Q: What does optB86b-vdW give for orthorhombic BiSbSe3 (Pnma, #62)?
A: The ΔEf is -0.3 eV per atom.

Q: What does r2SCAN+U give for CoSbO4 (P-42_1m, #113)?
A: The ΔEf is -1.4 eV per atom.

Q: What does LDA give for Ga3Sn4Sb3O20 (Cmm2, #35)?
A: The ΔEf is -1.9 eV per atom.

Q: What does r2SCAN give for Ag2Au3Sc5O10 (C2/m, #12)?
A: The ΔEf is -2.5 eV per atom.

Q: What does r2SCAN give for Sc13Ru7IrPt6Si (P1, #1)?
A: The ΔEf is -1.0 eV per atom.

Q: What does HSE06 give for Ga24NbB7N32 (P1, #1)?
A: The ΔEf is -0.5 eV per atom.

Task: estimate the r2SCAN result for La5Ge4 (Pnma, #62).
Answer: ΔEf -1.0 eV per atom

Task: estimate the r2SCAN result for Be2GeSiN4 (I-4, #82).
Answer: ΔEf -1.1 eV per atom

Task: estimate the r2SCAN+rVV10 result for NdAl3C3 (R3m).
Answer: ΔEf -0.3 eV per atom

Task: estimate the r2SCAN+U result for V2WO8 (P-3m1, #164).
Answer: ΔEf -2.2 eV per atom

Q: What does r2SCAN give for CsLa3In2Se6 (P-1)?
A: The ΔEf is -1.7 eV per atom.

Q: What does r2SCAN give for H2Si4C4O (R-3m, #166)?
A: The ΔEf is -0.6 eV per atom.

Q: What does r2SCANh give for In15Ga16Sn2P31 (R3m) (no spin)?
A: The ΔEf is -0.4 eV per atom.

Task: estimate the r2SCAN result for Ba3Cu2In2O5Se2 (I4/mmm).
Answer: ΔEf -1.9 eV per atom

Q: What does r2SCAN+rVV10 give for Bi4Cu4O4S5 (I4/mmm, #139)?
A: The ΔEf is -0.7 eV per atom.

Q: What does r2SCAN give for Ta3Ni11H2Te2 (I4/mmm) (no spin)?
A: The ΔEf is -0.2 eV per atom.

Task: estimate the PBEsol result for ScGaO3 (R-3, #148).
Answer: ΔEf -2.7 eV per atom

Q: What does r2SCAN+rVV10 give for W2TeSe3 (R3m, #160)?
A: The ΔEf is -0.5 eV per atom.

Q: What does r2SCAN give for Ba6Ti3Te2O18 (Immm, #71)?
A: The ΔEf is -2.8 eV per atom.

Task: estimate the PBEsol result for Li6BaCd2O6 (R-3, #148).
Answer: ΔEf -1.7 eV per atom

Task: estimate the r2SCAN result for WCoB (Pnma, #62).
Answer: ΔEf -0.4 eV per atom

Q: What does r2SCAN give for MnFeSb (P4/nmm, #129)?
A: The ΔEf is 0.0 eV per atom.

Task: estimate the r2SCAN result for Mo2GeC (P6_3/mmc, #194).
Answer: ΔEf -0.1 eV per atom

Q: What does optB86b-vdW give for AlSiS3 (R-3)?
A: The ΔEf is -0.9 eV per atom.

Q: What does r2SCAN+U give for Al2VO4 (Imma, #74)?
A: The ΔEf is -3.0 eV per atom.

Q: What does r2SCAN+rVV10 give for Sr4Bi2O (I4/mmm, #139)?
A: The ΔEf is -1.4 eV per atom.

Q: What does r2SCAN give for SmCo2Ge2 (I4/mmm)?
A: The ΔEf is -0.6 eV per atom.

Task: estimate the HSE06 result for beta-copper aluminum oxide.
Answer: ΔEf -2.0 eV per atom

Q: What does r2SCAN give for Ga4As2O9 (Pbam, #55)?
A: The ΔEf is -1.8 eV per atom.

Q: What does PBEsol give for Ti2Ir2PtZn (C2/m)?
A: The ΔEf is -0.8 eV per atom.

Q: What does r2SCAN+U give for Y3VO6 (R-3, #148)?
A: The ΔEf is -3.6 eV per atom.

Task: estimate the r2SCAN+rVV10 result for Hg(HF)(OH)F (P2_1, #4).
Answer: ΔEf -1.3 eV per atom